Calculated properties

[MACE-MPA-0+D3(BJ) (machine-learned potential)] Mg2AgAuIn2Te6 in P1: volume = 33 Å³/atom
[GGA-PBEsol] Mg3Ag2Ga9 in C2/m: volume = 18 Å³/atom
[PET-OMat-S (machine-learned potential)] Zr3AlO in Cmcm: volume = 17 Å³/atom
[rVV10] GaGeSe in C2/m: volume = 25 Å³/atom